1. HfTaS2Se2 (C2/m): DFT (LDA) (remark: doubtful: it includes the strain energy of another functional's geometry) E_f -1.27 eV atom⁻¹